First-principles data

formula; symmetry; method; remark; result
triclinic Lu17Al15O48; P-1; HSE06 hybrid DFT; -; computed band gap with spin-orbit coupling 7.40 eV
K16Mg15AlTe16SCl15; P1; HSE06 hybrid DFT; -; computed band gap with spin-orbit coupling 3.43 eV
triclinic Zn16Ge16AsN31; P1; HSE06 hybrid DFT; -; computed band gap with spin-orbit coupling 2.48 eV
tetragonal TlAg15Mg8Ge8Se32; P-4; HSE06 hybrid DFT; -; "computed band gap with spin-orbit coupling 0.95 eV; density 5.02 g/cm³; energy above competing phases 13 meV/atom"
monoclinic Mg3Hg4Cd8SnS16; Pm; HSEsol; -; "computed band gap with spin-orbit coupling 0.90 eV; density 5.09 g/cm³; energy above competing phases 50 meV/atom"
triclinic Mg11Cd6Zn12GeSe30; P1; HSEsol; -; "computed band gap with spin-orbit coupling 1.32 eV; density 4.63 g/cm³; energy above competing phases 40 meV/atom"
NaLi7Zn4Ge4Se8S8; P1; HSE06 hybrid DFT; -; computed band gap with spin-orbit coupling 2.91 eV
monoclinic Cs5YBi4Te10; C2/m; HSE06 hybrid DFT; -; computed band gap with spin-orbit coupling 1.08 eV
triclinic Zn8Ge6IrNbO24; P-1; r2SCANh; -; "computed band gap with spin-orbit coupling 1.59 eV; energy above competing phases 124 meV/atom"
orthorhombic NaBiCd4O4(BO3)2; Pnma; HSE06 hybrid DFT; -; computed band gap with spin-orbit coupling 2.14 eV
Ba11SrLu23AgO48; Pm; HSE06 hybrid DFT; -; computed band gap with spin-orbit coupling 1.58 eV
rhombohedral Mg23OsMo8O48; R3; HSE06 hybrid DFT; -; "computed band gap with spin-orbit coupling 1.33 eV; density 4.53 g/cm³; energy above competing phases 86 meV/atom"
cubic Ga8BiAs7; F-43m; HSE06 hybrid DFT; -; computed band gap with spin-orbit coupling 0.25 eV
monoclinic Dy10TiSi9O34; Cm; HSE06 hybrid DFT; 4f levels left out; computed band gap with spin-orbit coupling 4.90 eV
Ag16Cd8SnGe8S31; P1; r2SCANh; -; "computed band gap with spin-orbit coupling 0.95 eV; density 4.83 g/cm³; energy above competing phases 34 meV/atom"
cubic LaYCu6Ga4Rh4O24; Fd-3; HSE06 hybrid DFT; -; computed band gap with spin-orbit coupling 1.17 eV